At the GGA-PBEsol level, Ga5CuTe8 [P-42m] shows a formation enthalpy of -0.3 eV atom⁻¹.